Calculated properties

Compound  Symmetry  Functional  Bulk modulus [GPa]
PtZr8Ge7O32  C2  r²SCAN  221
orthorhombic Zr2Ni3Ge4  Cmce, orthorhombic  GGA-PBEsol  165
monoclinic ordered NbW2.5Mo2.5  C2/m, monoclinic  r²SCAN  277
Zn2P2S6  R-3  r²SCAN+rVV10  36
orthorhombic Cu3ScO6  Cmmm, orthorhombic  r²SCAN  194
β-Pb3V2O8  -  r²SCAN  49
rhombohedral Li16Mn7HfTe8O48  R3, rhombohedral  r²SCAN+U  153
trigonal VMoC  P3m1, trigonal  r²SCAN  260